Q: What does LAK on r2SCAN geometries give for an O atom (bonded to 1 In and 2 Ga; 3.92 Å from the defect) at an O vacancy holding one H (charge -1; as H on metal; the missing O was bonded to 2 In and 1 Zn; nearest metals In at 1.4 Å, In at 2.4 Å, Zn at 2.6 Å, Ga at 3.1 Å and In at 3.7 Å) in InGaZnO4 (amorphous, low density, 4.75 g/cm³) (remark: such values missed their lab check; a learned potential made the glass; metals trap two of the electrons, and in HSE06 such forms are almost never as stable as charge +1)?
A: The ¹⁷O C_Q is 5.07 MHz.